Computed values

B3LYP-D4/C-PCM predicts that the second intermediate in the aqueous cleavage of the Si-O bond of Si(OH)3-OSi(OH)3 (a cluster model of SiO2) by HF with HCl (3 further explicit waters, etchant at 1 mol/L, its parts already together, associative path; at this point: adduct) has a Si-O distance (bond to the leaving group) of 1.895 Å, a Si-F distance (new bond) of 1.689 Å and an angle between the new bond and the bond to the leaving group of 178 degrees.

ωB97X-D3(BJ) predicts that the transition state of the gas-phase reaction H2O + Si(OH)3(Si(OH)3) → SiH(OH)3 + Si(OH)4 (singlet path; second reactant: a molecular model of an oxygen vacancy, which is an Si-Si bond; surface modeled: silica) has a Si-O distance (forming bond) of 1.85 Å and a Si-O Mayer bond order (forming bond) of 0.66.

B3LYP-D4/C-PCM gives the first intermediate on the reaction path for Si–O cleavage by NH2O⁻(aq) in SiO2 modeled as the Si(OSiH3)2(OH)-OSiH3 cluster (3 further explicit waters, etchant at 1 mol/L, associative path; at this point: adduct) a Si-O distance (bond to the leaving group) of 1.685 Å.

ωB97X-D3(BJ) gives the gas-phase reaction Si(OCH3)3(CH2CH2CH3) + SiH3OH → Si(OCH3)2(OSiH3)(CH2CH2CH3) + CH3OH (second reactant: a molecular model of a lone silanol, in its smallest model; surface modeled: silica) a Si-O distance (reacting bond in the first reactant) of 1.64 Å, a Si-O Mayer bond order (reacting bond in the first reactant) of 1.21, a Hirshfeld charge on the Si in the first reactant of 0.51 e, a H-O distance (reacting bond in the second reactant) of 0.96 Å and a H-O Mayer bond order (reacting bond in the second reactant) of 0.94.

B3LYP-D4/C-PCM gives the first transition state in the aqueous cleavage of the Si-O bond of Si(OH)2F-OSiH3 (a cluster model of SiO2) by water (helped by ethylenediamine) (3 further explicit waters, etchant at 1 mol/L, associative path; at this point: Si-O forms and 2 H transfers) a Si-O distance (bond to the leaving group) of 1.653 Å, a magnitude of the imaginary frequency of 407 cm-1, a Si-O distance (forming bond) of 2.052 Å and an angle between the forming bond and the bond to the leaving group of 87 degrees.

B3LYP-D4/C-PCM predicts that the second transition state in the aqueous cleavage of the Si-O bond of Si(OH)2-O in the ring Si(OH)2O(Si(OH)2O)2 (a cluster model of strained SiO2) by acid hydrolysis with H3O⁺ (3 further explicit waters, etchant at 1 mol/L, associative path; at this point: H transfer) has a Si-O distance (bond to the leaving group) of 1.880 Å and a magnitude of the imaginary frequency of 324 cm-1.

B3LYP-D4/C-PCM gives the third transition state in the aqueous cleavage of the Si-O bond of Si(OH)2F-OSiH3 (a cluster model of SiO2) by H2O2 (keeping its O-O bond) (3 further explicit waters, etchant at 1 mol/L, associative path; at this point: Si-O breaks) a Si-O distance (bond to the leaving group) of 2.305 Å and a magnitude of the imaginary frequency of 143 cm-1.

B3LYP-D4/C-PCM predicts that the first intermediate in the aqueous cleavage of the Si-O bond of Si(OH)F2-OSiH3 (a cluster model of SiO2) by acid hydrolysis with H3O⁺ (3 further explicit waters, etchant at 1 mol/L, associative path; at this point: adduct) has a Si-O distance (bond to the leaving group) of 1.633 Å.

B3LYP-D4/C-PCM gives the transition state in the aqueous cleavage of the Si-O bond of Si(CH3)3-OSi(CH3)2(OSi(CH3)3) by acid hydrolysis with H3O⁺ (3 further explicit waters, etchant at 1 mol/L, direct path with no adduct; at this point: Si-O forms and Si-O breaks) a Si-O distance (bond to the leaving group) of 1.862 Å, a magnitude of the imaginary frequency of 71 cm-1, a Si-O distance (forming bond) of 2.434 Å and an angle between the forming bond and the bond to the leaving group of 179 degrees.

B3LYP-D4/C-PCM predicts that the third transition state in the aqueous cleavage of the Si-O bond of Si(OSiH3)F2-OSiH3 (a cluster model of SiO2) by HF with HCl (3 further explicit waters, etchant at 1 mol/L, its parts already together, associative path; at this point: Si-O breaks) has a Si-O distance (bond to the leaving group) of 2.241 Å and a magnitude of the imaginary frequency of 155 cm-1.

B3LYP-D4/C-PCM predicts that the third transition state in the aqueous cleavage of the Si-O bond of Si(OSiH3)2(CH3)-OSiH3 (a cluster model of a low-k organosilicate) by HF with H3PO4 (3 further explicit waters, etchant at 1 mol/L, its parts already together, associative path; at this point: Si-O breaks) has a Si-O distance (bond to the leaving group) of 2.266 Å and a magnitude of the imaginary frequency of 65 cm-1.

B3LYP-D4/C-PCM predicts that TS3 for Si–O cleavage by HF in the SiO2 cluster model SiF3-OSi(OH)3 in aqueous solution (3 further explicit waters, etchant at 1 mol/L, associative path; at this point: H transfer) has a Si-O distance (bond to the leaving group) of 1.819 Å and a magnitude of the imaginary frequency of 476 cm-1.